[r²SCAN with half a core hole] low-density a-InGaZnO₄ model with ρ = 5.53 g·cm⁻³, O atom (neighbours Ga at 1.85 Å (which has 4 O), Ga at 1.88 Å (4 O), Ga at 1.93 Å (4 O)), pristine, quenched model 3, 1 eV broadening, energies calibrated against the measured ZnO peak (remark: such values missed their lab check; a learned potential made the glass): E_onset (O K-edge, σ = 0.25 Mb) = 532.77 eV, centroid energy of the O K-edge absorption spectrum between 528 and 548 eV = 539.43 eV, oxygen K-edge absorption peak energy (1st of 3 peaks) = 534.3 eV, energy of the 2nd of 3 maxima in the oxygen K-edge X-ray absorption spectrum = 536.8 eV, hν at O K-edge XAS peak 3 of 3 = 539.3 eV